{"compound": "Sr2YFeO6", "space_group": "Fm-3m", "method": "MACE-MPA-0+D3(BJ) (machine-learned potential)", "bulk modulus [GPa]": 125}
{"compound": "AuLa3N3", "space_group": "P4/mmm", "method": "vdW-DF2", "bulk modulus [GPa]": 104}
{"compound": "Re5Fe3", "space_group": "Cmmm", "method": "MACE-MPA-0 (machine-learned potential)", "bulk modulus [GPa]": 267}
{"compound": "Ga2HgZnBa", "space_group": "Imm2", "method": "PET-OMAD-S (machine-learned potential)", "bulk modulus [GPa]": 49}
{"compound": "KAgH3", "space_group": "I4/mmm", "method": "r2SCAN", "bulk modulus [GPa]": 21}
{"compound": "Cu2Mg2Sr3As4", "space_group": "P-3m1", "method": "PET-OMat-S+D3(BJ) (machine-learned potential)", "bulk modulus [GPa]": 57}
{"compound": "rutile SnO2", "space_group": "P42/mnm", "method": "PBEsol", "bulk modulus [GPa]": 190, "lab value": "bulk modulus = 205 GPa"}
{"compound": "Lu2Mg2O5", "space_group": "P63/mmc", "method": "PBEsol", "bulk modulus [GPa]": 133}
{"compound": "YbYO4", "space_group": "Cm", "method": "MACE-MPA-0 (machine-learned potential)", "bulk modulus [GPa]": 112}
{"compound": "IrCuO4", "space_group": "I41md", "method": "PBEsol", "bulk modulus [GPa]": 212}
{"compound": "Li2GeO3", "space_group": "Cc", "method": "SevenNet-l3i5 (machine-learned potential)", "bulk modulus [GPa]": 67}
{"compound": "AuGa2InP4", "space_group": "P-42m", "method": "GFN1-xTB (tight binding)", "bulk modulus [GPa]": 73}
{"compound": "AuAgCo4Y6", "space_group": "I4/mmm", "method": "PBEsol", "bulk modulus [GPa]": 91}
{"compound": "Al2CdO4", "space_group": "Imma", "method": "PBEsol", "bulk modulus [GPa]": 189}
{"compound": "ordered Hf0.5Ti2.5Sn2", "space_group": "P4/m", "method": "PET-OMat-S (machine-learned potential)", "bulk modulus [GPa]": 103}
{"compound": "Sr2CuAuO4", "space_group": "C2/m", "method": "SevenNet-l3i5 (machine-learned potential)", "bulk modulus [GPa]": 79}
{"compound": "TaC", "space_group": "P63/mmc", "system": "initial structure: wurtzite", "method": "r2SCAN", "bulk modulus [GPa]": 268, "lab value": "TaC (Fm-3m): bulk modulus = 330 GPa"}
{"compound": "Zn12Cr", "space_group": "Im-3", "method": "PBEsol", "remark": "not the ground state", "bulk modulus [GPa]": 86}
{"compound": "PdPtZnTe6", "space_group": "P312", "method": "MACE-MPA-0 (machine-learned potential)", "bulk modulus [GPa]": 48}
{"compound": "MgIr2Pb2", "space_group": "Pmmn", "method": "PBEsol", "bulk modulus [GPa]": 118}
{"compound": "LiLuPtGe", "space_group": "F-43m", "system": "on the lattice of LiLuNiGe", "method": "PBEsol", "bulk modulus [GPa]": 191}
{"compound": "Au2PtMn", "space_group": "P4/mmm", "method": "PBEsol", "remark": "not the ground state", "bulk modulus [GPa]": 189}
{"compound": "SnCdCa", "space_group": "P63/mmc", "method": "HSE06", "bulk modulus [GPa]": 40}
{"compound": "Co5Y2As2", "space_group": "P4/mmm", "method": "PET-OMat-S (machine-learned potential)", "bulk modulus [GPa]": 119}